Calculated properties

When monoclinic InGa2P2As in Cm is calculated with HSE06+D3(BJ), the computed bandgap energy is 1.70 eV. When hexagonal Li6CSe in P-6m2 (at 3 GPa) is calculated with PBEsol, the crystal density is 2.273 g/cm3, the minimum first-shell coordination distance d_min of Li is 2.038 angstrom and the volumetric strain is -6.782 %. We ran PBE on rhombohedral BaFe2ZrO6 in R3 (remark: doubtful) and found that its conduction-band effective mass is 7.09 m_e. We ran PBEsol on In2GaAlSe6 in P-6m2 (remark: doubtful) and found that its Hill shear modulus is 19.37 GPa, its aggregate Young's modulus Y (VRH) is 52.83 GPa, its second-order elastic constant C11 is 86.21 GPa, its second-order elastic constant C12 is 69.22 GPa, its second-order elastic constant C13 is 37.35 GPa and its second-order elastic constant C33 is 122.2 GPa.